| Compound | Space group | System | Functional | Average nearest-neighbor distance [angstrom] | Film thickness measured between the outermost atomic centers [angstrom] | Minimum interatomic distance [angstrom] |
|---|---|---|---|---|---|---|
| ordered Ga0.8Al0.2P(11-20) | R3m, no. 160 | 3.8 Å slab | r2SCAN | 2.278 | 2.310 | 2.275 |
| CaCuZnAl(11-20) | R3m, no. 160 | 6.4 Å slab | r2SCAN | 2.584 | 4.483 | 2.421 |
| Au2Bi3(0001) | P63/mmc, no. 194 | 20.0 Å slab | r2SCAN | 2.950 | 18.34 | 2.851 |
| Ag2Al(100) | C2/c, no. 15 | 7.1 Å slab | r2SCAN | 2.661 | 5.501 | 2.649 |
| GdAgSi(10-10) | P-62m, no. 189 | 18.1 Å slab | PBEsol | 2.749 | 17.07 | 2.638 |
| BaPdAg2(11-20) | R-3m, no. 166 | 9.3 Å slab | r2SCAN | 2.841 | 7.028 | 2.692 |
| hexagonal perovskite BaNiO3(11-20) | - | 11.2 Å slab | HSE06 | 2.009 | 10.58 | 1.808 |
| Sr3RhN3 | P63/m | (0001) surface, 5.3 Å film | r2SCAN | 2.175 | 2.683 | 1.874 |
| Pd8Zn2Sb | C2/m | (110) surface, 11.6 Å film | r2SCAN | 2.587 | 11.12 | 2.515 |
| Ac2S2Te(11-20) | P-3m1, no. 164 | 4.8 Å slab | HSE06 | 2.893 | 2.747 | 2.787 |
| Sr6SiSn2(10-10) | P-62m, no. 189 | 14.9 Å slab | r2SCAN | 3.316 | 14.38 | 3.160 |
| NbMnIrAl(110) | F-43m, no. 216 | 4.3 Å slab | PBEsol | 2.496 | 2.442 | 2.438 |